Calculated properties

| compound | symmetry | system | method | remark | result |
|---|---|---|---|---|---|
| UCu2As2 | P-3m1 | Au substituting for Cu, 1 in 12 | MS-B86bl | - | D(E) averaged from about 0.4 eV below to about 0.4 eV above EF 0.727 states/eV per atom; degree of spin polarisation around EF 89.49 %; M_tot per cell 12 μB; largest single-site spin moment (m_max) 2.030 μB |
| trigonal Sr3Ti2SnO9 | P-3m1 | Ti_Sr⁰ (site 1 of 2), 30-atom cell, from the pure elements | GGA-PBEsol | doubtful: the cell's symmetry or starting geometry may have kept it from a lower structure | E_form 4.59 eV |
| monoclinic K3BP2 | C2/c | Se_P, 1 in 8 | HSE | - | cell parameter a 9.402 angstrom; unit-cell parameter b 9.040 angstrom; c-axis lattice parameter 8.949 angstrom; avg. dopant–NN distance 1.962 angstrom; relative change in mean atomic volume 0.773 % |
| orthorhombic NbAu2 | Cmcm | Li_Au, 1 in 24 | r2SCAN+SOC | - | D(E) averaged from about 0.4 eV below to about 0.4 eV above EF 0.556 states/eV per atom |
| monoclinic Sn5Te6 | C2/m | I_Te (site 1 of 2), 1 in 18 | DFT-LDA | doubtful: it includes the strain energy of another functional's geometry | substitutional energy -0.83 eV |
| cubic Ba4Cu3O6Se | Im-3m | v_O⁰, 28-atom cell, from the pure elements | HSE | doubtful: it includes the strain energy of another functional's geometry | E_form 2.07 eV |
| (11-20)-oriented hexagonal MgSc4C2S surface | P-6m2 | 5.0 Å film | r2SCAN+D3(BJ) | - | D(E) averaged from about 0.2 eV below to about 0.2 eV above EF 0.587 states/eV per atom |
| trigonal W2CrSe4Te2 | P3m1 | As_Se (site 1 of 4), 1 in 16 | v2-sregTM | doubtful: the moment doesn't fit the electron count, so bands are partly filled on this k-mesh | calculated ε(lowest unoccupied) − ε(highest occupied) 0.000 eV |
| (10-10)-oriented trigonal V2Mo3Cr4 surface | P-3m1 | 10.9 Å film | r²SCAN | - | E_vac − EF 4.05 eV |
| In2Se | P21/m | - | r²SCAN | - | Debye temperature derived from elastic moduli 201.8 K |
| orthorhombic KNbO3 | - | - | HSE | - | calculated max. energy gap near EF 3.421 eV; calculated ε(lowest unoccupied) − ε(highest occupied) 3.421 eV |
| orthorhombic ZrSnSe4 | Imm2 | 2D form, 1 layer | vdW-DF-cx | doubtful | CBM depth below vacuum 4.71 eV |